Crystal; Case; Method; Remark; Result
H/Si(110) surface, H-covered everywhere but the reaction site; reaction SiH2Cl2(g) → SiH2Cl* + Cl* (dissociative adsorption) at two bonded surface atoms (bare Si and bare Si), in-plane supercell area 1.25 nm²; transition-state theory on rev-vdW-DF2//r2SCAN+rVV10; r2SCAN+rVV10 missed its lab check on barriers; "decadic logarithm of the rate per available site in 1/s, from the gas phase over the barrier, at 1 Torr and 400 °C 2.5; decadic logarithm of the rate per available site in 1/s, from the gas phase over the barrier, at 1 Torr and 600 °C 2.2; decadic logarithm of the rate per available site in 1/s, from the gas phase over the barrier, at 1 Torr and 800 °C 2.1; decadic logarithm of the rate per available site in 1/s, from the gas phase over the barrier, at 1 Torr and 1000 °C 2.0; log10 of the rate constant in s⁻¹ from the adsorbed state at 400 °C 11.1; log10 of the rate constant in s⁻¹ from the adsorbed state at 600 °C 11.2"
H/Si0.5Ge0.5(100)-(2×1) with 1 H on every dimer atom; reaction Si-H* + MoO2Cl2 → Si-MoO2Cl* + HCl (ligand exchange on a hydrogen-ended surface), in-plane supercell area 1.22 nm²; transition-state theory on rev-vdW-DF2//r2SCAN+rVV10; "not checked against measurements; one random arrangement of the alloy"; "decadic logarithm of the rate per available site in 1/s, from the gas phase over the barrier, at 1 Torr and 100 °C -10.0; decadic logarithm of the rate per available site in 1/s, from the gas phase over the barrier, at 1 Torr and 200 °C -7.6; decadic logarithm of the rate per available site in 1/s, from the gas phase over the barrier, at 1 Torr and 300 °C -6.0; decadic logarithm of the rate per available site in 1/s, from the gas phase over the barrier, at 1 Torr and 400 °C -4.9; log10 of the rate constant in s⁻¹ from the adsorbed state at 100 °C -2.5; log10 of the rate constant in s⁻¹ from the adsorbed state at 200 °C 0.7"